First-principles data

At the transition-state theory on optB88-vdW//r2SCAN+rVV10 level, (ethylcyclopentadienyl)(pyrrolyl)ruthenium adsorbed on a full inhibitor layer of aniline (bound by aniline → C6H6N* + ½ H2; 4.5 per nm²), less one molecule per cell, on clean TiN(100) surface (1.78 nm² surface unit cell) (remark: not checked against measurements; with estimated vibrations) shows a log10 k_des (k_des in s⁻¹) for desorption of the intact molecule at 150 °C of 10.2, a log10 k_des (k_des in s⁻¹) for desorption of the intact molecule at 250 °C of 11.7 and a log10 k_des (k_des in s⁻¹) for desorption of the intact molecule at 350 °C of 12.7.

At the transition-state theory on optB88-vdW//r2SCAN+rVV10 level, the reaction [C6H6N]* + Ru(tmm)(CO)3 → [C6H6N]Ru(tmm)(CO)2* + CO (Ru(tmm)(CO)3 = tricarbonyl(trimethylenemethane)ruthenium) at a full inhibitor layer of aniline (bound by aniline → C6H6N* + H*; 1.7 per nm²) on bare amorphous HfO2 substrate (A = 1.19 nm², P = 10 Pa) (remark: not checked against measurements; an unconfirmed saddle; one patch of a glass that a learned potential made; with estimated vibrations) shows a decadic logarithm of the rate coefficient in s⁻¹ for reaction out of the adsorbed state at 250 °C of -7.8.